DFT results

compound & symmetry & functional & density of electronic states g(E) within roughly 0.2 eV on either side of the Fermi level [states/eV per atom] \\
\hline
La$_3$Ga$_2$ & I4/mmm & SCAN+rVV10 & 1.034 \\